Mo1 O10 Se2 Y2 (P-1, no. 2) / r2SCAN / bulk-to-shear modulus ratio: 1.87 / longitudinal sound velocity v_L: 5.37 km s⁻¹ / transverse sound velocity: 3.00 km s⁻¹ / Debye velocity: 3.34 km s⁻¹ / Debye temp.: 418 K / glass limit of κ_lat: 1.1 W/(m K)
Bi1 La4 Si1 Te2 (P2/m, no. 10) / r2SCAN+rVV10 (remark: metallic, and in good metals electrons carry most of the heat) / bulk-to-shear modulus ratio: 1.77 / longitudinal sound velocity v_L: 3.95 km s⁻¹ / transverse sound velocity: 2.24 km s⁻¹ / Debye velocity: 2.49 km s⁻¹ / Debye temp.: 230 K / glass limit of κ_lat: 0.45 W/(m K)
Ca2Rh2Al3 (C2/m) / r2SCAN (remark: metallic, and in good metals electrons carry most of the heat) / bulk-to-shear modulus ratio: 1.90 / longitudinal sound velocity v_L: 5.41 km s⁻¹ / transverse sound velocity: 3.01 km s⁻¹ / Debye velocity: 3.35 km s⁻¹ / Debye temp.: 368 K / glass limit of κ_lat: 0.87 W/(m K)
Zr3GeC (Cmcm) / r2SCAN (remark: metallic, and in good metals electrons carry most of the heat) / bulk-to-shear modulus ratio: 1.60 / longitudinal sound velocity v_L: 6.43 km s⁻¹ / transverse sound velocity: 3.75 km s⁻¹ / Debye velocity: 4.16 km s⁻¹ / Debye temp.: 477 K / glass limit of κ_lat: 1.1 W/(m K)
As2 Bi1 Hf4 Sb1 (P-6m2, no. 187) / r2SCAN (remark: metallic, and in good metals electrons carry most of the heat) / bulk-to-shear modulus ratio: 1.89 / longitudinal sound velocity v_L: 4.21 km s⁻¹ / transverse sound velocity: 2.35 km s⁻¹ / Debye velocity: 2.61 km s⁻¹ / Debye temp.: 278 K / glass limit of κ_lat: 0.63 W/(m K)
PdAu6Zn5 (Cmmm) / r2SCAN (remark: metallic, and in good metals electrons carry most of the heat) / bulk-to-shear modulus ratio: 6.32 / longitudinal sound velocity v_L: 3.34 km s⁻¹ / transverse sound velocity: 1.21 km s⁻¹ / Debye velocity: 1.37 km s⁻¹ / Debye temp.: 163 K / glass limit of κ_lat: 0.51 W/(m K)
Cu2 Ga1 Mn1 Te4 (I-42m, no. 121) / r2SCAN+rVV10 (remark: metallic, and in good metals electrons carry most of the heat) / bulk-to-shear modulus ratio: 3.69 / longitudinal sound velocity v_L: 3.56 km s⁻¹ / transverse sound velocity: 1.59 km s⁻¹ / Debye velocity: 1.79 km s⁻¹ / Debye temp.: 178 K / glass limit of κ_lat: 0.42 W/(m K)
Co1 S6 Ta2 (C2/m, no. 12) / r2SCAN+rVV10 / bulk-to-shear modulus ratio: 1.76 / longitudinal sound velocity v_L: 3.74 km s⁻¹ / transverse sound velocity: 2.13 km s⁻¹ / Debye velocity: 2.37 km s⁻¹ / Debye temp.: 264 K / glass limit of κ_lat: 0.62 W/(m K)
F6 Ni1 Sc1 (R-3, no. 148) / r2SCAN+U / bulk-to-shear modulus ratio: 0.71 / longitudinal sound velocity v_L: 4.46 km s⁻¹ / transverse sound velocity: 3.12 km s⁻¹ / Debye velocity: 3.39 km s⁻¹ / Debye temp.: 429 K / glass limit of κ_lat: 1.1 W/(m K)
Ti6Al7 (R-3m) / r2SCAN (remark: metallic, and in good metals electrons carry most of the heat) / bulk-to-shear modulus ratio: 1.19 / longitudinal sound velocity v_L: 8.04 km s⁻¹ / transverse sound velocity: 5.06 km s⁻¹ / Debye velocity: 5.57 km s⁻¹ / Debye temp.: 658 K / glass limit of κ_lat: 1.6 W/(m K)
Cd1 Hg3 S4 (Pmn2_1, no. 31) / r2SCAN+rVV10 / bulk-to-shear modulus ratio: 4.46 / longitudinal sound velocity v_L: 3.42 km s⁻¹ / transverse sound velocity: 1.42 km s⁻¹ / Debye velocity: 1.61 km s⁻¹ / Debye temp.: 163 K / glass limit of κ_lat: 0.40 W/(m K)
Co5 V1 (Cmmm, no. 65) / r2SCAN (remark: metallic, and in good metals electrons carry most of the heat) / bulk-to-shear modulus ratio: 1.77 / longitudinal sound velocity v_L: 6.14 km s⁻¹ / transverse sound velocity: 3.48 km s⁻¹ / Debye velocity: 3.87 km s⁻¹ / Debye temp.: 518 K / glass limit of κ_lat: 1.5 W/(m K)